Computed values

Calculations on Cs4CaF5(001) surface in I4/m (film thickness 9.0 Å) with r2SCAN yield an E_surf of 0.22 J/m2. With r2SCAN, we obtain for Nb5WMn4(110) surface in P4/mmm (film thickness 8.7 Å) (remark: doubtful) an E_surf of 2.27 J/m2. With HISS, we obtain for CuCo2As2O8(001) surface in P-1 (film thickness 6.2 Å) (remark: doubtful: it includes the strain energy of another functional's geometry) an E_surf of 0.36 J/m2. Calculations on the (001) surface of Sr3AgIn in Cmcm (11.3 Å film) with GAM (remark: doubtful: it includes the strain energy of another functional's geometry) yield an E_surf of 0.46 J/m2. Calculations on the (010) surface of CsVSSe2 in P-1 (13.1 Å film) with HSE06 (remark: doubtful: the reference from which the result counts may be unsound) yield an E_surf of 0.07 J/m2. Calculations on the (11-20) surface of Co2AuCuSn4 in P-3m1 (10.1 Å film) with optB88-vdW (remark: doubtful: it includes the strain energy of another functional's geometry) yield an E_surf of 1.05 J/m2. Calculations on HfNb2Si2(100) surface in P4/mbm (film thickness 13.6 Å) with WC (remark: doubtful: it includes the strain energy of another functional's geometry) yield an E_surf of 2.81 J/m2. Calculations on the (110) surface of FeSi in Pm-3m (5.8 Å film) with LDA yield an E_surf of 2.26 J/m2. With r2SCAN, we obtain for TaMo5(10-10) surface in P-3m1 (film thickness 3.9 Å) an E_surf of 3.14 J/m2. Calculations on PtAu3(11-20) surface in P-6m2 (film thickness 5.6 Å) with PBEsol yield an E_surf of 1.44 J/m2. With PBEsol, we obtain for the (100) surface of Cd5S4Te in I-4m2 (4.2 Å film) an E_surf of 0.32 J/m2. Calculations on InGa2P3(100) surface in C2 (film thickness 17.7 Å) with r²SCAN+D3(BJ)-ATM+SOC (remark: doubtful: it includes the strain energy of another functional's geometry) yield an E_surf of 0.94 J/m2. With SCAN+rVV10, we obtain for ordered InP0.75Sb0.25(11-20) surface in R3m (film thickness 10.7 Å) (remark: doubtful: it includes the strain energy of another functional's geometry) an E_surf of 0.64 J/m2. Calculations on ordered CoGa0.75Al0.25(110) surface in P4/mmm (film thickness 4.0 Å) with HSE06 (remark: doubtful: it includes the strain energy of another functional's geometry) yield an E_surf of 0.91 J/m2. Calculations on the (100) surface of Hf2PdGe2 in P4/mbm (9.8 Å film) with PET-MAD-S 1.6 (machine-learned potential) yield an E_surf of 1.91 J/m2. Calculations on AgIn4(001) surface in I4/m (film thickness 7.3 Å) with HISS (remark: doubtful: it includes the strain energy of another functional's geometry) yield an E_surf of 0.35 J/m2. With HSE06, we obtain for La2Pd6P(0001) surface in R-3m (film thickness 5.7 Å) (remark: doubtful: it includes the strain energy of another functional's geometry) an E_surf of 0.96 J/m2. With HSE06, we obtain for YHOSe(110) surface in P21/m (film thickness 12.5 Å) an E_surf of 0.90 J/m2. With SevenNet-0 (machine-learned potential), we obtain for ScIrO4(001) surface in P21/c (film thickness 7.0 Å) an E_surf of 0.82 J/m2. With PBEsol, we obtain for Nb4V2Mo3(10-10) surface in P-3m1 (film thickness 15.5 Å) an E_surf of 2.96 J/m2. With HSE06, we obtain for Sr3IrN3(0001) surface in P63/m (film thickness 7.9 Å) (remark: doubtful: it includes the strain energy of another functional's geometry) an E_surf of 0.71 J/m2. With LDA, we obtain for MgZn3S3Se(11-20) surface in P3m1 (film thickness 7.8 Å) (remark: doubtful: it includes the strain energy of another functional's geometry) an E_surf of 0.64 J/m2. With PBEsol, we obtain for Sr2Zr2Sb2OF2(100) surface in I4/mmm (film thickness 8.6 Å) an E_surf of 1.03 J/m2. Calculations on Ca2Pt2Sn(100) surface in Immm (film thickness 6.7 Å) with r2SCAN yield an E_surf of 1.00 J/m2. With PBEsol, we obtain for the (010) surface of Ti5Nb in Amm2 (8.2 Å film) an E_surf of 2.01 J/m2. With r²SCAN+SOC, we obtain for MgHfZrAg(110) surface in P4mm (film thickness 11.1 Å) (remark: doubtful: it includes the strain energy of another functional's geometry) an E_surf of 1.63 J/m2. With HSE06, we obtain for Rh2Ge(100) surface in Pnma (film thickness 5.4 Å) (remark: doubtful: it includes the strain energy of another functional's geometry) an E_surf of 1.97 J/m2. With PET-MAD-S 1.6 (machine-learned potential), we obtain for PdAuAg(100) surface in C2 (film thickness 6.9 Å) an E_surf of 1.09 J/m2. Calculations on BaCuAs(100) surface in I41md (film thickness 11.0 Å) with optB88-vdW (remark: doubtful: it includes the strain energy of another functional's geometry) yield an E_surf of 0.98 J/m2. With r²SCAN+rVV10, we obtain for the (001) surface of ZrPdIn2 in Cmcm (10.4 Å film) an E_surf of 1.72 J/m2. Calculations on Sc2GaAlN4(010) surface in C2/m (film thickness 4.6 Å) with PBEsol yield an E_surf of 2.77 J/m2. Calculations on YGa6(101) surface in P4/nbm (film thickness 4.6 Å) with r2SCAN yield an E_surf of 0.90 J/m2.